PBEsol predicts that a Sb-on-Sn substitution (site 2 of 3) in AuCu$_{5}$Sn$_{6}$ [No. 164] (16.7% Sb) has a density of states within about 0.4 eV of the Fermi level of 0.355 states/eV per atom.
r2SCAN+rVV10 predicts that a Mn-on-Fe substitution in H$_{2}$FePO$_{5}$ [No. 15] (1 in 4) (remark: not the ground state; doubtful: the cell isn't fully relaxed) has a substitution energy of -1.4 eV.
PET-OMat-S (machine-learned potential) predicts that SrPt$_{2}$InSb [No. 11] has a volume of 24 Å³/atom.
HSE06 gives the (110) surface plane of Fe$_{4}$Pd$_{4}$Ni [No. 139] (11.4 Å film) a work function of 4.1 eV.
r2SCAN-L predicts that Ti3VO8 [Immm] has a largest spin moment on one atom of 0.940 μB.
PBEsol predicts that the (100) surface plane of ordered Mg$_{0.2}$Cd$_{0.4}$Hg$_{0.4}$Se [No. 119] (6.5 Å film) has an electron affinity of 4.3 eV.
r2SCAN+rVV10 predicts that P substituting for Ge (site 1 of 8) in SnGe8Si3 [P3m1] (1 in 32) (remark: doubtful: the moment doesn't fit the electron count, so bands are partly filled on this k-mesh) has a net spin moment of the cell of 0.556 μB and a largest spin moment on one atom of 0.046 μB.
SevenNet-0 (machine-learned potential) gives ordered SrMg$_{0.5}$Zn$_{0.5}$ [No. 160] (remark: without LO-TO splitting) a top optical phonon of 237 cm-1.
MS-B86bl gives Ta$_{6}$RhNi [No. 200] a volume of 16 Å³/atom.
r2SCAN+SOC gives BaSrIrGa [R3m] a density of states within about 0.2 eV of the Fermi level of 0.707 states/eV per atom and a mean Fermi velocity of 2.647 10⁵ m/s.
HSE06 predicts that a neutral Pt antisite on the W site in W$_{2}$IrPt [No. 123] (36-atom cell, from the pure elements) (remark: doubtful: it includes the strain energy of another functional's geometry) has a defect formation energy of 0.1 eV.
MACE-MPA-0 (machine-learned potential) gives ScAl$_{2}$B$_{3}$N$_{6}$ [No. 157] (remark: doubtful: the cell and its end members may not have kept one structure) an energy of mixing from AlBN2 and ScBN2 in the P3m1 structure of 4.042 meV/atom.